{"compound": "LiMoF6", "space_group": "No. 2", "method": "r2SCAN+U", "volume magnetization μ_0M [T]": 0.11, "magnetic energy difference ΔE = E_other − E_FM (lowest-energy other order) [meV per magnetic atom]": 0.0}
{"compound": "Sr2LuTaO6", "space_group": "I4/m", "method": "r²SCAN", "mass per unit volume [g/cm3]": 7.52, "formation energy ΔE_cp relative to the most competing phases [meV per atom]": 11, "E_coh [eV per atom]": 6.73}
{"compound": "AgMnF6", "space_group": "No. 2", "method": "PBE", "mass per unit volume [g/cm3]": 4.09, "formation energy ΔE_cp relative to the most competing phases [meV per atom]": -46, "E_coh [eV per atom]": 3.56}
{"compound": "NiGeSe", "space_group": "No. 198", "method": "r²SCAN", "shear elastic modulus [GPa]": 72, "E [GPa]": 177}